Sc6NiTe2 (P-62m)
functional: DFT-r2SCAN
total magnetic moment per atom: 0.08 μB/atom

CsPu2Cl7 (Cmmm)
functional: r2SCAN+U
total magnetic moment per atom: 0.00 μB/atom